Calculated properties

crystal	case	theory	remark	interaction potential at an internuclear distance of 1 Å [eV]
isolated neutral La–Re diatomic system	lowest electronic state found, relative to the separate atoms	scalar-relativistic CCSD(T)	not checked against measurements; less sure, as one determinant describes the pair poorly	316.3